DFT results

BAs in F-43m, in shear on (111) along [1-10], other stresses relaxed / DFT-r2SCAN / d(B–As) of the most stretched bond at shear strain γ = 38.5%: 2.308 Å